{"formula": "amorphous HfO2 with 6.7 OH per nm²", "case": "reaction O-H* + HfCp2Me2 → O-Hf(C5H5)2Me* + CH4 (HfCp2Me2 = bis(cyclopentadienyl)dimethylhafnium) at a full inhibitor layer of bis(dimethylamino)dimethylsilane (bound by SiMe2(NMe2)2 + H* → SiC4H12N* + C2H7N; 1.7 per nm²), less one molecule per cell,, 1.19 nm² cell, gas at 10 Pa", "xc": "transition-state theory on ωB97M-V//r2SCAN+rVV10", "remark": "not checked against measurements; one patch of a glass that a learned potential made; with estimated vibrations", "log10 of the net rate per site in s⁻¹, ignoring competing reactions (150 °C)": -3.0, "log10 of the net rate per site in s⁻¹, ignoring competing reactions (250 °C)": -2.5, "log10 of the net rate per site in s⁻¹, ignoring competing reactions (350 °C)": -2.6}
{"formula": "methylated amorphous SiO2 with 2.8 Si-CH3/nm² and 1.4 OH/nm² (model of SiOCH)", "case": "reaction O-H* + Hf(NMe2)4 → O-Hf(NMe2)3* + HNMe2 (Hf(NMe2)4 = tetrakis(dimethylamido)hafnium) at a full inhibitor layer of bis(dimethylamino)dimethylsilane (bound by SiMe2(NMe2)2 + H* → SiC4H12N* + C2H7N; 0.7 per nm²), 1.45 nm² surface unit cell, gas-phase pressure of 10 Pa", "xc": "transition-state theory on optB88-vdW//r2SCAN+rVV10", "remark": "not checked against measurements; from a constrained structure, not a true saddle; one patch of a glass that a learned potential made; the slab may have a lower form; the top may be a constrained point on the way into the layer; with estimated vibrations", "log10 of the net rate per site in s⁻¹, ignoring competing reactions (150 °C)": 0.3, "log10 of the net rate per site in s⁻¹, ignoring competing reactions (250 °C)": -0.8, "log10 of the net rate per site in s⁻¹, ignoring competing reactions (350 °C)": -1.5}
{"formula": "bare Ru(0001)", "case": "reaction Ru(dmbd)(CO)3 → Ru(dmbd)(CO)2* + CO* (Ru(dmbd)(CO)3 = tricarbonyl(2,3-dimethylbutadiene)ruthenium) at a full inhibitor layer of pyridine (bound by pyridine → pyridine*; 2.5 per nm²), less one molecule per cell,, 1.57 nm² cell, gas at 10 Pa", "xc": "transition-state theory on rev-vdW-DF2//r2SCAN+rVV10", "remark": "not checked against measurements; an unconfirmed saddle; with estimated vibrations", "log10 of the net rate per site in s⁻¹, ignoring competing reactions (150 °C)": 4.2, "log10 of the net rate per site in s⁻¹, ignoring competing reactions (250 °C)": 4.1, "log10 of the net rate per site in s⁻¹, ignoring competing reactions (350 °C)": 3.9}
{"formula": "bare TiN(100)", "case": "reaction [C4H9S]* + Ru(chd)(CO)3 → [C4H9S]Ru(chd)(CO)2* + CO (Ru(chd)(CO)3 = tricarbonyl(1,3-cyclohexadiene)ruthenium) at a full inhibitor layer of butanethiol (bound by BuSH → C4H9S* + ½ H2; 5.6 per nm²), 1.78 nm² cell, gas at 10 Pa", "xc": "transition-state theory on optB88-vdW//r2SCAN+rVV10", "remark": "not checked against measurements; from a constrained structure, not a true saddle; its electronic state is in doubt; the final products' energy is unknown; the reference layer relaxed to a lower form; with estimated vibrations", "log10 of the net rate per site in s⁻¹, ignoring competing reactions (150 °C)": -64.8, "log10 of the net rate per site in s⁻¹, ignoring competing reactions (250 °C)": -53.0, "log10 of the net rate per site in s⁻¹, ignoring competing reactions (350 °C)": -44.9}
{"formula": "a-Si3N4 surface bearing 4.3 NH2 groups and 4.3 NH groups per nm²", "case": "reaction [C5H7O2]* + HfCp2Cl2 → Cl* + [C5H7O2]Hf(C5H5)2Cl (HfCp2Cl2 = dichlorobis(cyclopentadienyl)hafnium) at a full inhibitor layer of acetylacetone (enol) (bound by Hacac + NH2* → C5H7O2* + NH3; 3.4 per nm²), less one molecule per cell,, 1.16 nm² surface unit cell, gas-phase pressure of 10 Pa", "xc": "transition-state theory on r2SCAN+rVV10", "remark": "not checked against measurements; a higher saddle may lie on the way; a spectator ligand has slipped on or left its metal; from a constrained structure, not a true saddle; its edge-sharing tetrahedra may be unusually reactive; one patch of a glass that a learned potential made; the slab has a lower form; with estimated vibrations", "log10 of the net rate per site in s⁻¹, ignoring competing reactions (150 °C)": -36.5, "log10 of the net rate per site in s⁻¹, ignoring competing reactions (250 °C)": -30.0, "log10 of the net rate per site in s⁻¹, ignoring competing reactions (350 °C)": -25.5}
{"formula": "clean W(110)", "case": "reaction Hf(MeCp)2Me(OMe) → Hf(MeCp)2(OMe)* + Me* (Hf(MeCp)2Me(OMe) = methoxo(methyl)bis(methylcyclopentadienyl)hafnium), 1.13 nm² surface unit cell, gas-phase pressure of 10 Pa", "xc": "transition-state theory on optB88-vdW//r2SCAN+rVV10", "remark": "r2SCAN+rVV10 missed its lab check on sticking probabilities; a lower path may exist; crowded by its periodic images; the adsorbed molecule has a nearly broken bond; the saddle may be that of another motion", "log10 of the net rate per site in s⁻¹, ignoring competing reactions (150 °C)": 4.1, "log10 of the net rate per site in s⁻¹, ignoring competing reactions (250 °C)": 4.1, "log10 of the net rate per site in s⁻¹, ignoring competing reactions (350 °C)": 4.0, "log10 of the net rate per site in s⁻¹, ignoring competing reactions (450 °C)": 4.0}
{"formula": "amorphous Al2O3 with 7.2 OH/nm²", "case": "reaction Mo(CO)6 → Mo(CO)5* + CO at a full inhibitor layer of methanesulfonic acid (bound by MeSO3H + OH* → CH3SO3* + H2O; 3.6 per nm²), 1.11 nm² surface unit cell, gas-phase pressure of 10 Pa", "xc": "transition-state theory on r2SCAN+rVV10", "remark": "not checked against measurements; an unconfirmed saddle; one patch of a glass that a learned potential made; the slab has a lower form; with estimated vibrations", "log10 of the net rate per site in s⁻¹, ignoring competing reactions (150 °C)": -27.8, "log10 of the net rate per site in s⁻¹, ignoring competing reactions (250 °C)": -22.3, "log10 of the net rate per site in s⁻¹, ignoring competing reactions (350 °C)": -18.6}
{"formula": "bare Mo(110)", "case": "reaction MoCl5 → MoCl4* + Cl* at a full inhibitor layer of aniline (bound by aniline → C6H6N* + ½ H2; 2.6 per nm²), 1.54 nm² cell, gas at 10 Pa", "xc": "transition-state theory on optB88-vdW//r2SCAN+rVV10", "remark": "not checked against measurements; each molecule is taken to wait as the bound ion; from a constrained structure, not a true saddle; the adsorbed precursor is ionized, so this holds only at about one per cell; the inhibitors move aside, over an unknown barrier; the top may be a constrained point on the way into the layer; with estimated vibrations", "log10 of the net rate per site in s⁻¹, ignoring competing reactions (250 °C)": -7.4, "log10 of the net rate per site in s⁻¹, ignoring competing reactions (400 °C)": -3.2, "log10 of the net rate per site in s⁻¹, ignoring competing reactions (550 °C)": -3.2}